Computed values

According to r2SCAN+rVV10, cubic Cu3RhAl4 (Im-3m, No. 229) (remark: doubtful: it includes the strain energy of another functional's geometry) has a formation energy referenced to the Pm-3m phases of RhAl and CuAl of -54.36 meV per atom.
At the PET-OMat-S (machine-learned potential) level, cubic CuRh3Al4 (Im-3m, No. 229) (remark: doubtful: the cell and its end members may not have kept one structure) shows a formation energy referenced to the Pm-3m phases of RhAl and CuAl of 4.294 meV per atom.
At the r2SCAN-L level, tetragonal CuRhAl2 (P4/mmm, No. 123) (remark: doubtful: the cell and its end members may not have kept one structure) shows a formation energy referenced to the Pm-3m phases of RhAl and CuAl of -24.96 meV per atom.